DFT results

With HSE06@PBE, we obtain for 2H-AlN(10-10) (13.6 Å thick film) a computed band gap of 3.93 eV. Experimentally, bulk AlN (2H, P63mc) has a band gap of 6.2 eV (300 K).
Calculations on Ti2ZrHfO8 (No. 25) with HSE06+D3(BJ) yield a computed widest gap near the Fermi level of 3.589 eV and a computed gap between filled and empty levels of 3.589 eV.
With PET-MAD-S 1.6 (machine-learned potential), we obtain for Mg6AuPt (No. 187) a bulk modulus of 66 GPa.
Calculations on a neutral Si-on-Ti antisite in TiSi4C5 (No. 160) (40-atom simulation cell, with respect to the elemental phases) with GGA-PBE (remark: doubtful: it includes the strain energy of another functional's geometry) yield a formation energy of -0.29 eV.
With PET-MAD-S 1.6 (machine-learned potential), we obtain for NbTiC2 (No. 166) a formation energy of -0.90 eV per atom.
With GGA-PBEsol, we obtain for CdCaC2O6 (No. 148) a formation energy of -1.89 eV per atom.
Calculations on Cd3ZnTeSe3 (Amm2) with GLLB-SC yield a mean electron effective mass of 0.09 electron masses.
With PET-OMat-S (machine-learned potential), we obtain for Al2Co (No. 164) (remark: without LO-TO splitting) a highest zone-center phonon frequency of 344 cm⁻¹.
With r2SCAN+rVV10, we obtain for a neutral Ru-on-La antisite (site 1 of 7) in PdRuLa7Te2 (No. 8) (33-atom simulation cell, with respect to the elemental phases) (remark: doubtful: it includes the strain energy of another functional's geometry) a formation energy of 1.21 eV.
Calculations on a 2D slab of W2Se3Te (No. 12) (1L nanosheet) with GGA-PBE (remark: doubtful) yield an ionization potential of 4.73 eV.
Calculations on an Al-for-Si substitution in ZnSiN2 (No. 160) (biaxially strained by -1.6% in the ordered crystal's own (0001) plane, 1 out of 7) with GGA-PBE yield a substitution energy of -0.81 eV.
Calculations on the (100) surface of Na3VO4 (I-42m) (5.0 Å film) with PET-OMat-S+D3(BJ) (machine-learned potential) yield a surface energy of 0.90 J/m².
With LDA, we obtain for TaHfC2 (No. 166) a lattice constant a of 3.169 Å and a lattice constant c of 15.60 Å.
With GGA-PBE, we obtain for HfTi2CN2(010) (No. 44) (4.3 Å thick film) a work function of 2.54 eV.
Calculations on a 2D slab of AlB3N2P2 (No. 8) (2-layer slab) with PBEsol+D3 (remark: doubtful) yield an electron affinity of 3.87 eV.
Calculations on a (0001)-oriented film of AlGaO3 (thickness: approx. 9 Å) with GGA-PBE yield an ionization potential of 6.54 eV.
Calculations on AgAu2Pt2Pd (No. 38) with PET-OMat-S (machine-learned potential) yield a shear modulus (Hill average) of 40.84 GPa, a Young's modulus (Hill average) of 113.0 GPa, a highest zone-centre vibration of the computed cell of 172.2 cm⁻¹ and an energy of mixing from Pt3Au2Ag and Pd3Au2Ag in the Amm2 structure of 4.624 meV/atom.
Calculations on a neutral missing N atom (next to 2 Ge and 1 Si) in Ge3Si3N8 (No. 174) (28 atoms per supercell) with GGA-PBEsol yield a mean outward shift of the defect site's first shell of neighbours of -0.067 Å and a largest shift of a host atom of 0.137 Å.
Calculations on a sheet of Janus SnSSe (P3m1) (1 layer) with PBE+D3(BJ) yield a cleavage energy of 0.34 J/m².
With r²SCAN, we obtain for PbSnSi3CGe4 (No. 8) a formation energy of 0.31 eV per atom.
With RPBE, we obtain for orthorhombic NiGe(100) (No. 62) (10.6 Å thick film) a surface energy of 1.62 J/m².
With rVV10, we obtain for a sheet of In2SeS (P63mc) (1 layer) (remark: doubtful) an electron affinity of 5.00 eV.
With GGA-PBE, we obtain for AlGaIn2N4 (No. 156) a volume of 13.6 Å³ per atom.
With GGA-PBEsol, we obtain for W3Ag (No. 225) a formation energy of 0.67 eV per atom.
Calculations on gamma′-AlCo3 with MACE-MPA-0 (machine-learned potential) yield a volume of 11.3 Å³ per atom.
Calculations on TaHf2C3 (No. 164) with SevenNet-l3i5 (machine-learned potential) yield a shear modulus (Hill average) of 168.1 GPa, a Young's modulus (Hill average) of 416.6 GPa, an elastic constant C11 of 476.9 GPa, an elastic constant C12 of 147.5 GPa, an elastic constant C13 of 167.5 GPa and an elastic constant C33 of 472.7 GPa.
With GGA-PBEsol, we obtain for a Hg-for-Al substitution in Al2Os (No. 139) (-1.6% biaxial strain in the (001) plane, 1/32 doping) a computed widest gap near the Fermi level of 0.229 eV and a computed gap between filled and empty levels of 0.000 eV.
Calculations on the (010) surface of Zn2NCl (Pna21) (3.6 Å film) with MACE-MPA-0+D3(BJ) (machine-learned potential) yield a surface energy of 1.08 J/m².
With PBE+D3(BJ), we obtain for CuSiO3 (No. 51) (remark: not the ground state) a net magnetic moment of 0.20 μB per atom.
Calculations on Al2Ti (No. 65) with GGA-PBE yield a density of states within about 0.4 eV of the Fermi level of 0.497 states/eV per atom.
Calculations on a neutral O interstitial in ZrTi3O8 (Cm) (48-atom cell, from the pure elements) with GGA-PBE yield a formation energy of 1.09 eV.
With GGA-PBEsol, we obtain for a neutral missing P atom in InGa2P2As (No. 8) (30 atoms per supercell) a computed gap between filled and empty levels of 0.000 eV.